- YbFe6Ga6 (#71): r2SCAN maximum ρλ over the transport axes 25.3 ×10⁻¹⁶ Ω m², spin polarization P of the electric current 49 %
- LaMg4Si2 (#136): r2SCAN maximum ρλ over the transport axes 25.1 ×10⁻¹⁶ Ω m²
- YPtAl3 (#11): r2SCAN width of the hyperbolic region 0.00 eV, interband ε2 averaged over 800–2500 nm 30
- TlCr2V3S8 (#8): r2SCAN stiffness matrix element C44 40.2 GPa, stiffness matrix element C55 34.5 GPa, stiffness matrix element C66 41.1 GPa, stiffness matrix element C15 4.2 GPa, stiffness matrix element C25 7.7 GPa, stiffness matrix element C35 15.0 GPa
- Y5Ga2Si2 (#64): r2SCAN average volume of yttrium atoms by Bader partitioning 17.4 Å^3, average volume of gallium atoms by Bader partitioning 34.5 Å^3, average volume of silicon atoms by Bader partitioning 30.5 Å^3
- KCu(HSeO3)2Br (P2/c): r2SCAN mean atomic volume 15.1 Å3/atom
- RuSbTe (#4): r2SCAN average volume of ruthenium atoms by Bader partitioning 18.0 Å^3, average volume of antimony atoms by Bader partitioning 23.5 Å^3, average volume of tellurium atoms by Bader partitioning 25.6 Å^3
- Sr2Pd4BiSb3 (#115): r2SCAN width of the hyperbolic region 0.00 eV, interband ε2 averaged over 800–2500 nm 37
- VW6Mo5 (Immm): r2SCAN average V Bader charge 0.83 e, average W Bader charge -0.17 e, average Mo Bader charge 0.04 e
- LiCa3RuO6 (#167): r2SCAN electron occupation of the 4d subshell per ruthenium atom 5.6, normalized first moment of the occupied Ru 4d projected density of states about the VBM -4.20 eV, electron occupation of the 2p subshell per oxygen atom 5.2, normalized first moment of the occupied O 2p projected density of states about the VBM -2.44 eV
- BaIrGa3 (#74): r2SCAN average Ba Bader charge 1.21 e, average Ir Bader charge -1.44 e, average Ga Bader charge 0.08 e
- Rb2TlHoF6 (#87): HSE06 (remark: 4f levels left out) computed bandgap 6.14 eV